Computed values

## indium gallium zinc oxide in P2/m, $\mathrm{N_{O}}$–$\mathrm{Si_{Ga}}$ pair, Ga and Zn ordered in rows, charge +1, spin 1/2, on the O site with 2 Ga and 2 Zn at a mean 2.03 Å, about C1 symmetry, nucleus: In with 6 O at 2.13 to 2.28 Å, 3.26 Å from the atom with the most spin
DD-PBE0 on HSE06 geometries results
remark: the sign means little, as η is near 1
indium-115 quadrupole coupling constant eQV_zz/h: 169 MHz

## bare (0001) face of ruthenium, HfCl4 adsorbed on a full inhibitor layer of trichloro(propyl)silane (bound by Si(nPr)Cl3 → SiC3H7Cl* + 2 Cl*; 1.3 per nm²), supercell area of 1.57 nm²
r²SCAN+rVV10 results
remark: not checked against measurements; the inhibitors move aside, over an unknown barrier
non-dissociative adsorption energy (negative if bound): -2.41 eV

## 2H-MoTe$_{2}$ (P63/mmc) with a substitutional As_Te density of 5.4×10²⁰ cm⁻³ (2.08% of the Te sublattice), layered bulk, periodic dopants (q = 0), undoped r2SCAN+rVV10 cell, w/o SOC
r²SCAN on r²SCAN+rVV10 geometries results
remark: not checked against measurements; the mass is rough, as the band is strongly mixed
zone-folding-corrected Fermi velocity ratio v$_{F}$(doped)/v$_{F}$(undoped band): 1.21

## amorphous ternary oxide containing indium and gallium in a mole ratio of 1 to 2, O atom (of a hydroxyl; neighbours Ga at 1.87 Å (which has 5 O), In at 2.18 Å (6 O); H at 0.984 Å; 0.98 Å from the defect) at interstitial H (charge +1; as a hydroxyl; nearest metals Ga at 2.5 Å, Ga at 2.6 Å, In at 2.7 Å, Ga at 2.7 Å and In at 2.9 Å)
LAK on r²SCAN geometries results
remark: such values missed their lab check; a learned potential made the glass; includes a lasting rearrangement of the glass
oxygen-17 quadrupolar coupling C_Q: 6.33 MHz
electric-field-gradient (EFG) asymmetry η: 0.47

## cyclo[CCCH(O)CCHCH]* on Mo(111)
RPBE//rev-vdW-DF2 results
remark: the same calculation in rev-vdW-DF2 missed its lab check
ΔE$_{form}$ with H$_{2}$O, CH$_{4}$ and H$_{2}$ gases as the energy reference: 8.59 eV

## β-Si3N4(0001) with 6.0 OH and 6.0 NH per nm², reaction MoO2Br2 → MoO2Br2(HO)* (in which the surface's Si-O bond parts, with what it took from the surface in brackets), 1.50 nm² cell, gas at 10 Pa
transition-state theory on optB88-vdW//r²SCAN+rVV10 results
remark: r2SCAN+rVV10 missed its lab check on sticking probabilities; the slab has a lower form; with estimated vibrations
decadic logarithm of the rate coefficient in s⁻¹ for reaction out of the adsorbed state at 250 °C: -0.6

## Pt in place of one Co atom 2.1 Å below the Al/Co-terminated CoAl(110) surface
BEEF-vdW on rescaled rev-vdW-DF2 geometries results
remark: the same calculation in rev-vdW-DF2 missed its lab check on pure metals
substitution energy of Pt for Co relative to solid Pt and ferromagnetic bulk Co: -0.71 eV
ΔE$_{seg}$ (this site minus the equivalent site at 4.1 Å depth): -0.24 eV

## amorphous In-Ga oxide (In:Ga = 1:1), Ga atom (bonded to 4 O; 3.98 Å from the defect) at an O vacancy holding one H (charge +1; as H on metal; the missing O was bonded to 1 In and 2 Ga; nearest metals Ga at 1.7 Å, In at 2.2 Å, Ga at 2.8 Å, In at 3.4 Å and Ga at 3.6 Å)
HSE06 on r²SCAN geometries results
remark: such values missed their lab check; a learned potential made the glass; includes a lasting rearrangement of the glass; the sign means little, as η is near 1
C_Q (e²qQ/h) of ⁷¹Ga: -10.6 MHz

## gas-phase dissociative ionization e⁻ + SeMe(NHMe) → Se(NHMe) + CH3⁺ + 2 e⁻
ωB97M-V//ωB97X-D3(BJ) results
remark: not checked against measurements
thermochemical reaction threshold ΔE(0 K): 12.00 eV

## Σ35 (513)[11-2] symmetric tilt grain boundary in rock-salt TiC
LAK + Landauer transport results
remark: the same calculation in r2SCAN missed its lab check on pure metals' clean boundaries
RA product: 9.72 fΩ m²
mean electron reflection probability: 76.1 %
Landauer G/A: 0.07824 ×10¹⁵ S/m²

## adsorbate-free Rh (111) facet, C atom (in C2H6N; bonded to 3 H and N; one of 2 alike) of the adsorbed product of the step Hf(NMe2)4 → Hf(NMe2)3* + NMe2*, surface coverage 1.01 nm⁻²
r²SCAN+rVV10 results
remark: the product may have lower forms
d(C–H): 1.10 Å
d(C–N): 1.46 Å
vertical distance above the highest heavy atom of the adsorbate-free surface: 2.7 Å

## bare W(110), reaction [C6H5N]H* + HfCp2Cl2 → [C6H5N]Hf(C5H5)2Cl* + HCl (HfCp2Cl2 = dichlorobis(cyclopentadienyl)hafnium) at a full inhibitor layer of aniline (bound by aniline → C6H6N* + ½ H2; 2.0 per nm²), 1.48 nm² cell
rev-vdW-DF2//r²SCAN+rVV10 results
remark: not checked against measurements
reaction energy before product desorption, relative to the separated reactants: -0.04 eV
reaction energy between isolated reactants and isolated products: 0.25 eV